Crystal & System & Theory & Remark & Mean radius R1 of the first coordination shell of Cd [angstrom] & Shift of Cd away from its nominal lattice site [angstrom] & Mean NN distance dNN of the replaced atom (undoped host) [angstrom] \\
\hline
cadmium-doped InP (F-43m) with a dopant concentration of 3.1×10²⁰ atoms/cm³ (1.56% of the indium replaced) & neutral dopant in a periodic supercell, lattice parameters fixed at undoped r2SCAN+rVV10 values, -43m site symmetry & r²SCAN & not checked against measurements & 2.545 & 0.00 & 2.549 \\
GaAs (F-43m) with 6.25% of the Ga atoms replaced by Cd (1.4×10²¹ cm⁻³) & periodically repeated neutral impurity with -43m point symmetry, at the pure host's r2SCAN lattice constants & r²SCAN & not checked against measurements & 2.573 & 0.00 & 2.454 \\